Computed values

At the DFT-PBE level, TbCoHg in Pnma shows a lattice constant a of 7.334 Å, a lattice constant b of 3.913 Å and a lattice constant c of 16.70 Å.
According to DFT-r2SCAN, orthorhombic ordered Ta0.5Nb0.5P in Imm2, no. 44 (ordered Imm2 structure with 50% unlike-atom pairs) has a lattice constant a of 3.334 Å, a lattice constant b of 3.323 Å, a lattice constant c of 34.32 Å, a density of 8.797 g/cm³ and a mean distance to the nearest neighbour of 2.532 Å.
In the lab, unstrained W0.50Ta0.50Se2 (alloy, CdCl2 type, R-3m) shows a density of 8.999 g/cm³ (powder, X-ray density). According to PBE+D3(BJ), monoclinic Se4TaW in C2/m, no. 12 (uniaxial [001] strain of +3%) has a lattice constant a of 25.85 Å, a lattice constant b of 3.332 Å, a lattice constant c of 5.984 Å, a density of 9.014 g/cm³, a mean distance to the nearest neighbour of 2.559 Å and a shortest distance from Ta to its first shell of neighbours of 2.574 Å.
At the DFT-PBEsol level, monoclinic OS3Tl2Y2 in Pm, no. 6 (biaxial ε_∥ = +1%, (001) plane) shows a lattice constant a of 6.696 Å, a lattice constant b of 3.842 Å, a lattice constant c of 7.776 Å, a density of 6.069 g/cm³, a mean distance to the nearest neighbour of 2.604 Å and a shortest distance from Y to its first shell of neighbours of 2.177 Å.